Simulation summary

Within HSE06 on r2SCAN geometries, an O atom (bonded to 2 In, 1 Ga and 1 Zn at 2.04 to 2.16 Å) in amorphous phase of InGaZnO4 (270 K/ps quench) (sample 1, generated by quenching, no defect introduced) (remark: such values missed their lab check; a learned potential made the glass) is found to have a quadrupole coupling C_Q of ¹⁷O of -1.84 MHz.
the C–W pair (neutral atoms, isolated) (lowest-energy electronic solution found) was studied in scalar-relativistic r2SCAN, where its energy of the next electron configuration found above the lowest (1.2 Å apart) equals 0.01 eV, its energy of the next electron configuration found above the lowest (1.3 Å apart) equals 0.34 eV, its energy of the next electron configuration found above the lowest (1.4 Å apart) equals 0.31 eV and its energy of the next electron configuration found above the lowest (1.5 Å apart) equals 0.27 eV.
The reaction O-H* + CoCp2 → O-Co(C5H5)* + CpH (CoCp2 = bis(cyclopentadienyl)cobalt) on amorphous SiO2 film surface with an areal OH density of 4.1/nm² (in-plane cell area 1.45 nm²) was studied in r2SCAN+rVV10 (remark: its electronic state is in doubt; one patch of a glass that a learned potential made; other bonds change too; the slab has a lower form), where its length of the new Co-O bond in the product equals 1.85 Å.
Within r2SCAN+rVV10, Nb adatom on free-standing graphene with a hexavacancy (one six-membered ring missing) whose 6 rim atoms are replaced by N (adatom at its binding site) is found to have a Bader charge of Nb of 1.52 e and a shortest Nb-N distance of 2.21 Å.